DFT results

compound; symmetry; system; theory; result; experimental value
CsPd₂Sn; Pmmn; -; DFT-r2SCAN; "crystal density 6.46 g/cm³; energy above the convex hull of competing phases 14 meV/atom; crystal binding energy relative to isolated atoms 3.44 eV/atom; D(E_F) 0.43 per eV per atom"; -
Tl₂SnSe₄; Ama2; -; DFT-r2SCAN; "crystal density 6.05 g/cm³; energy above the convex hull of competing phases 35 meV/atom; crystal binding energy relative to isolated atoms 2.88 eV/atom"; -
geikielite (MgTiO₃); R3̄; -; r²SCAN+rVV10; "crystal density 3.93 g/cm³; energy above the convex hull of competing phases -28 meV/atom; crystal binding energy relative to isolated atoms 6.35 eV/atom"; density 3.91 g/cm³ (hexagonal)
CaPdF₆; R3̄; -; DFT-r2SCAN; "crystal density 3.82 g/cm³; energy above the convex hull of competing phases -84 meV/atom; crystal binding energy relative to isolated atoms 3.94 eV/atom"; density 3.81 g/cm³ (LiSbF6 type, X-ray)
Ca₁₅Cu₁₆ZnO₃₂; C2/m; -; r²SCAN+U; "crystal density 4.90 g/cm³; energy above the convex hull of competing phases 38 meV/atom"; -
pseudobrookite-type Ga₂TiO₅; -; -; DFT-r2SCAN; "crystal density 5.00 g/cm³; energy above the convex hull of competing phases 43 meV/atom; crystal binding energy relative to isolated atoms 5.58 eV/atom"; -
Ti₅C₄N; R3̄m; -; DFT-r2SCAN; "crystal density 5.00 g/cm³; energy above the convex hull of competing phases 8 meV/atom; crystal binding energy relative to isolated atoms 7.06 eV/atom; D(E_F) 0.20 per eV per atom"; -
Ni₂Si; P6̄2m; -; DFT-r2SCAN; "crystal density 7.52 g/cm³; energy above the convex hull of competing phases -41 meV/atom; crystal binding energy relative to isolated atoms 5.17 eV/atom; D(E_F) 0.30 per eV per atom"; Ni2Si (Pnma): density 7.2 g/cm³ (290 K)
YFe₂Ge₂; I4/mmm; -; DFT-r2SCAN; "crystal density 6.89 g/cm³; energy above the convex hull of competing phases -27 meV/atom; crystal binding energy relative to isolated atoms 4.72 eV/atom; D(E_F) 0.32 per eV per atom"; -
Pb₇Ni₈SiI₈O₄₈; P1; -; DFT-HSE06; "crystal density 6.23 g/cm³; energy above the convex hull of competing phases 43 meV/atom"; -
Mg₂SiSe₄; Pnma; -; DFT-r2SCAN; "crystal density 3.97 g/cm³; energy above the convex hull of competing phases -18 meV/atom; crystal binding energy relative to isolated atoms 3.69 eV/atom"; -
TiS; P-6m2; -; r²SCAN+rVV10; "crystal density 4.51 g/cm³; energy above the convex hull of competing phases -149 meV/atom; crystal binding energy relative to isolated atoms 5.69 eV/atom; D(E_F) 0.14 per eV per atom"; TiS (hexagonal, P63/mmc): density 4.46 g/cm³ (theoretical density)
TmAuW₂O₈; Pmmn; non-spin-polarized; DFT-HSE06; crystal density 6.54 g/cm³; -
La3Sn4; Cmcm; -; DFT-PBEsol; "crystal density 7.05 g/cm³; D(E_F) 0.46 per eV per atom"; -
Sr₂Cu₂ZnO₂S₂; I4/mmm; -; DFT-r2SCAN; "crystal density 5.44 g/cm³; energy above the convex hull of competing phases 76 meV/atom; crystal binding energy relative to isolated atoms 4.37 eV/atom"; -
La₄Ir₆O₁₉; I23; non-spin-polarized; DFT-r2SCAN; "crystal density 8.95 g/cm³; crystal binding energy relative to isolated atoms 5.77 eV/atom; D(E_F) 0.567 per eV per atom"; -
Ho₂Pd₃Al₉; Cmcm; -; DFT-r2SCAN; "crystal density 6.30 g/cm³; energy above the convex hull of competing phases 14 meV/atom; D(E_F) 0.50 per eV per atom"; -
Ta₂Ir₃B₅; Cmcm; -; DFT-r2SCAN; "crystal density 15.27 g/cm³; energy above the convex hull of competing phases 307 meV/atom; crystal binding energy relative to isolated atoms 7.11 eV/atom; D(E_F) 0.39 per eV per atom"; -
NaAgTe; Pnma; -; r²SCAN+rVV10; "crystal density 5.80 g/cm³; energy above the convex hull of competing phases -31 meV/atom; crystal binding energy relative to isolated atoms 2.90 eV/atom"; -
Co14Cu; P42/mnm; -; DFT-r2SCAN; "crystal density 8.99 g/cm³; energy above the convex hull of competing phases 89 meV/atom; crystal binding energy relative to isolated atoms 4.58 eV/atom; D(E_F) 0.93 per eV per atom"; -
trirutile CrTa₂O₆; P4₂/mnm; -; r²SCAN+rVV10; "crystal density 8.50 g/cm³; energy above the convex hull of competing phases 12 meV/atom; crystal binding energy relative to isolated atoms 7.06 eV/atom"; -
palmierite-type Ba3Nb2O8; R-3m; -; r²SCAN+rVV10; "crystal density 5.41 g/cm³; energy above the convex hull of competing phases 45 meV/atom; crystal binding energy relative to isolated atoms 6.51 eV/atom"; -
YCu9Sn2; P4/mbm; -; DFT-r2SCAN; "crystal density 8.59 g/cm³; energy above the convex hull of competing phases 19 meV/atom; crystal binding energy relative to isolated atoms 3.96 eV/atom; D(E_F) 0.21 per eV per atom"; -
Sr₈Pa₃IrF₄₄; P1; -; DFT-r2SCAN; "crystal density 4.59 g/cm³; energy above the convex hull of competing phases 70 meV/atom; crystal binding energy relative to isolated atoms 4.69 eV/atom"; -